At the r2SCAN+rVV10 level, the TaC/GaN/TaC stack in short circuit ((0001)-oriented wurtzite film, C-terminated (111) electrodes) (8 cation planes thick, rock-salt TaC strained to fit the film, single domain, at the interface that the polarization points away from) (remark: not checked against measurements; an interface reacted) shows an areal density of contacts from the film's N to the electrode's C of 11.4 per nm², a shortest length of contacts from the film's N to the electrode's C of 1.39 Å, a mean length of contacts from the film's N to the electrode's C of 1.39 Å, an areal density of contacts from the film's Ga to the electrode's C of 34.2 per nm², a shortest length of contacts from the film's Ga to the electrode's C of 2.01 Å and a mean length of contacts from the film's Ga to the electrode's C of 2.01 Å.